Computed values

With PBE, we obtain for monoclinic MgHfO3 (Cm, No. 8) an average first-shell bond length around the Mg site of 2.211 Å.